SnS-type GeS monolayer, at -2% strain along the armchair axis with the other axis held, relaxed from a polar start
functional: r2SCAN+rVV10
remark: not checked against measurements
armchair lattice parameter a$_{ac}$: 4.504 Å
length of the zigzag lattice vector: 3.535 Å
thickness between the outermost atomic planes: 2.61 Å
polar metal displacement (armchair direction): 0.643 Å
2D polarization (in-plane): 540 pC/m
effective charge from the dipole moment per metal atom divided by its polar displacement: 4.2 e

monolayer SnS in the SnS-type structure, at -4% biaxial strain, relaxed from a polar start
functional: DFT (r2SCAN)
remark: not checked against measurements
armchair lattice parameter a$_{ac}$: 4.305 Å
length of the zigzag lattice vector: 3.789 Å
thickness between the outermost atomic planes: 3.08 Å
polar metal displacement (armchair direction): 0.394 Å
2D polarization (in-plane): 354 pC/m
effective charge from the dipole moment per metal atom divided by its polar displacement: 4.6 e

SnS-type GeSe monolayer, at +2% strain along the zigzag axis with the other axis held, relaxed from a polar start
functional: DFT (r2SCAN)
remark: not checked against measurements
armchair lattice parameter a$_{ac}$: 4.753 Å
length of the zigzag lattice vector: 3.828 Å
thickness between the outermost atomic planes: 2.60 Å
polar metal displacement (armchair direction): 0.659 Å
2D polarization (in-plane): 493 pC/m
effective charge from the dipole moment per metal atom divided by its polar displacement: 4.2 e

SnS-type SnTe monolayer, at -2% strain along the zigzag axis with the other axis held, relaxed from a polar start
functional: r2SCAN+rVV10
remark: not checked against measurements
armchair lattice parameter a$_{ac}$: 4.605 Å
length of the zigzag lattice vector: 4.411 Å
thickness between the outermost atomic planes: 3.08 Å
polar metal displacement (armchair direction): 0.194 Å
2D polarization (in-plane): 217 pC/m
effective charge from the dipole moment per metal atom divided by its polar displacement: 7.1 e

SnS-type SnSe monolayer, at +1% biaxial strain, relaxed from a polar start
functional: DFT-PBEsol
remark: not checked against measurements
armchair lattice parameter a$_{ac}$: 4.279 Å
length of the zigzag lattice vector: 4.280 Å
thickness between the outermost atomic planes: 2.69 Å
polar metal displacement (armchair direction): 0.125 Å
2D polarization (in-plane): 118 pC/m
effective charge from the dipole moment per metal atom divided by its polar displacement: 5.4 e